Simulation summary

crystal	symmetry	method	volume [Å³ per atom]
ZrWAl	Imma	r2SCAN	18.0